DFT results

crystal & space group & method & permittivity at 633 nm (ε1) & permittivity at 633 nm (ε2) \\
\hline
PrAl2Si2 & P-3m1 & r2SCAN & 8.6 & 14 \\
Ti$_{8}$Mo$_{2}$Os & #12 & r2SCAN & 2.3 & 22 \\
W$_{5}$Mo & #65 & r2SCAN & 6.4 & 27 \\
LaAgPb & #186 & r2SCAN & 2.1 & 28 \\
Ba$_{2}$Pd$_{3}$InSb$_{4}$ & #115 & r²SCAN+rVV10 & 1.8 & 11 \\
MgRuPtGa & #47 & r2SCAN & 4.1 & 20 \\
SrSc$_{2}$In$_{9}$ & #123 & r2SCAN & -19 & 23 \\
Nb2Al3 & Fdd2 & r2SCAN & 5.8 & 18 \\
SrSnS2F & P4/nmm & r2SCAN & 3.8 & 4.9 \\
LaRh$_{2}$GeSi & #107 & r2SCAN & 1.8 & 16 \\
PrPtSn & #62 & r2SCAN & 0.45 & 12 \\
NiRh$_{4}$CuGa$_{2}$ & #123 & r2SCAN & -4.5 & 25 \\